Calculated properties

| compound | case | method | highest occupied level of the slab (before the step, relative to vacuum) [eV] | lowest unoccupied level of the slab (before the step, relative to vacuum) [eV] | highest occupied level of the slab (after the step, with any gaseous product gone, relative to vacuum) [eV] | lowest unoccupied level of the slab (after the step, with any gaseous product gone, relative to vacuum) [eV] |
|---|---|---|---|---|---|---|
| α-cristobalite SiO2(101) with 4.9 single silanols per nm² | reaction Ta-O-H* + LaCp3 → Ta-O-La(C5H5)2* + CpH (next cycle's ligand exchange; following O-H* + TaCl5 → O-TaCl4* + HCl and then O-TaCl4* + H2O → O-TaCl3(OH)* + HCl and then O-TaCl3(OH)* + H2O → O-TaCl2(OH)2* + HCl and then O-TaCl2(OH)2* + H2O → O-TaCl(OH)3* + HCl and then O-TaCl(OH)3* + H2O → O-Ta(OH)4* + HCl; the grafted Ta is bonded to one O and one OH of the surface), 1.63 nm² cell | r2SCAN+rVV10 | -7.53 | -1.79 | -5.71 | -1.67 |